Computed values

Compound; Symmetry; Case; Method; Remark; Result
O-enriched TiN(001)/monoclinic ZrO2(010)/TiN(001) heterostructure (O excess of 5.5 nm⁻²); -; "Zr atom (bonded to 8 O at 2.00 to 2.63 Å; bonded to the added O; 3.4 Å into the monoclinic ZrO2(010) from the electrode's outer plane) at interstitial O (1.8 Å into the monoclinic ZrO2(010) from the electrode's outer plane) in a stack"; LAK ΔSCF on r2SCAN geometries; "atoms' shifts narrowly missed their lab check; one small model of the interface; includes a wider rearrangement of the stack; without the defect, a final state screened by an electron from the metal, up to 1 eV under the poorly screened one; a final state screened by an electron from the metal, up to 1 eV under the poorly screened one"; Zr 3d core-level shift relative to the same atom in the defect-free structure 0.17 eV
o-phase Hf0.5Zr0.5O2(100) on an amorphous SiO2 layer; -; "Zr atom (bonded to 6 O at 2.00 to 2.73 Å; 1.8 Å from the defect's centre; 1.3 Å into the orthorhombic Hf0.5Zr0.5O2 from the interface) at an O vacancy (charge 0; 0.4 Å into the orthorhombic Hf0.5Zr0.5O2 from the interface) in a stack"; HSE06 ΔSCF; "atoms' shifts narrowly missed their lab check; one small model of the interface; the alloy is an ordered stand-in"; Zr 3d core-level shift relative to the same atom in the defect-free structure -1.27 eV
ZrO2/SiO2/(001) Si heterostructure; -; "Zr atom (bonded to 6 O at 1.95 to 2.49 Å; 0.8 Å into the amorphous SiO2 from the SiO2/ZrO2 interface nearest the channel's lower face) in a stack"; r2SCAN ΔSCF on HSE06 geometries; "atoms' shifts narrowly missed their lab check; one small model of the interface; a final state kept from drawing electrons into an empty level; includes this model's interface dipole"; Zr 3d binding energy shift relative to the average inside the amorphous ZrO2 0.52 eV
amorphous ZrO2 on amorphous SiO2; -; "Zr atom (bonded to 7 O at 2.04 to 2.36 Å; 0.3 Å into the amorphous ZrO2 from the interface) in a stack"; PBEsol ΔSCF on HSE06 geometries; "atoms' shifts narrowly missed their lab check; one small model of the interface"; "Zr 3d binding energy shift relative to the average inside the amorphous ZrO2 0.68 eV; initial-state Zr 3d CLS (vs. a-ZrO2 interior average) 0.54 eV; final-state term of ΔE_B(Zr 3d) relative to the mean line inside the a-ZrO2 0.14 eV"
monoclinic ZrO2; P21/c; Ba on Zr's site, charge -2, atom: Zr with 7 O at 1.94 to 2.28 Å, 4.0 Å from the defect; r2SCAN ΔSCF; "such values missed their lab check, which had only other elements; HSE06 may give another structure"; "Zr 3d core-level shift relative to the perfect crystal -0.55 eV; initial-state component of the zirconium 3d XPS chemical shift, referenced to the defect-free host -0.54 eV; final-state contribution to the Zr 3d core-level shift relative to the perfect crystal -0.01 eV"
HfZrO4; Pc; F on O's site next to a vacancy of O, polar orthorhombic phase, Hf and Zr in alternate (001) planes, charge -3, on the O site with 2 Hf at 2.04 to 2.13 Å and 1 Zr at 2.17 Å and the O site with 2 Zr at 2.04 to 2.16 Å and 1 Hf at 2.13 Å, atom: Zr with 5 O at 2.21 to 2.75 Å, 1 F at 2.23 Å and 1 Zr at 3.04 Å, 1.7 Å from the defect; HSE06 ΔSCF on r2SCAN geometries; such values missed their lab check, which had only other elements; Zr 3d core-level shift relative to the perfect crystal -3.86 eV
amorphous ZrO2 on an amorphous Al2O3 substrate; -; "Zr atom (bonded to 5 O at 2.05 to 2.42 Å; 2.4 Å from the defect's centre; 2.0 Å into the amorphous ZrO2 from the interface) at an O vacancy (charge +1; spin moment 1 μB; 3.1 Å into the amorphous ZrO2 from the interface) in a stack"; PBEsol ΔSCF on HSE06 geometries; "atoms' shifts narrowly missed their lab check; one small model of the interface; the mean of any spin-split line; includes a wider rearrangement of the stack"; core-level shift (CLS) of Zr 3d from its mean binding energy inside the pristine (defect-free) amorphous ZrO2 -0.41 eV
Hf0.5Zr0.5O2/SiO2 on Si(001); -; "Zr atom (bonded to 7 O at 1.96 to 2.42 Å; 0.3 Å into the amorphous SiO2 from the SiO2/Hf0.5Zr0.5O2 interface nearest the channel's lower face) in a stack"; HSE06 ΔSCF; "atoms' shifts narrowly missed their lab check; one small model of the interface; a final state kept from drawing electrons into an empty level; includes this model's interface dipole"; Zr 3d binding energy shift relative to the average inside the amorphous Hf0.5Zr0.5O2 0.05 eV
amorphous ZrO2 between Pt(111) electrodes; -; "Zr atom (bonded to 4 O at 1.93 to 2.14 Å and 2 Pt at 2.78 to 2.93 Å; 2.3 Å into the amorphous ZrO2 from the electrode's outer plane) in a stack"; PBEsol ΔSCF on r2SCAN geometries; "atoms' shifts narrowly missed their lab check; one small model of the interface; the shift's zero is unsure by a few tenths of an eV"; "Zr 3d core-electron binding energy shift (ΔCEBE), zeroed at the mean for amorphous ZrO2 lying 3 to 5.5 Å from the metal -0.62 eV; Zr 3d binding energy shift due to initial-state effects, relative to the mean over Zr atoms in the amorphous ZrO2 lying 3 to 5.5 Å from the metal -0.27 eV; final-state contribution to the Zr 3d core-level shift relative to the mean line in amorphous ZrO2 3 to 5.5 Å from the metal -0.35 eV"
monoclinic hafnium oxide; P21/c; Zr substituting for Hf adjacent to an O interstitial, charge -2, atom: Zr with 8 O at 2.08 to 2.52 Å, part of the defect; HSE06 ΔSCF on r2SCAN geometries; such values missed their lab check, which had only other elements; Zr 3d core-level binding energy shift relative to substitutional Zr on the Hf site in charge state 0 -0.48 eV